We ran r²SCAN on FeNi₂Ga [P4/mmm] and found that its magnetic moment per atom is 0.98 μB per atom. Measurements on FeNi2Ga (orthorhombic martensite) find a saturation moment per atom of 0.792 μB (5 K).